With r²SCAN+rVV10, we obtain for LaTiSiO₄N (Cc, monoclinic) an atomisation energy per atom of 6.87 eV/atom.